Task: estimate the vdW-DF2 result for H$_2$S/Ni(111), clean surface (coverage 1.20 × 10¹⁴ cm⁻², molecular state) (remark: at best metastable, as a reacted form is lower in r2SCAN+rVV10).
Answer: length of the shortest adsorbate-to-surface S-Ni bond 2.34 angstrom

Task: estimate the RPBE result for MeSH adsorbed on bare NiAl(110) (coverage 1.08 × 10¹⁴ cm⁻², molecular state).
Answer: length of the shortest adsorbate-to-surface S-Ni bond 2.32 angstrom

Task: estimate the vdW-DF2 result for EtSH adsorbed on bare NiSi(010), in the setting Pnma, whose b is the shortest axis (coverage 0.89 × 10¹⁴ cm⁻², molecular state) (remark: the thin slab distorts; the surface is metastable, as it has a lower form; at best metastable, as a reacted form is lower in r2SCAN+rVV10).
Answer: length of the shortest adsorbate-to-surface S-Ni bond 2.44 angstrom

Task: estimate the r2SCAN+rVV10 result for H$_2$S on clean NiO(100) (coverage 0.73 × 10¹⁴ cm⁻², molecular state) (remark: no Hubbard U).
Answer: length of the shortest adsorbate-to-surface S-Ni bond 2.39 angstrom and largest Δd(S-H) on adsorption 0.005 angstrom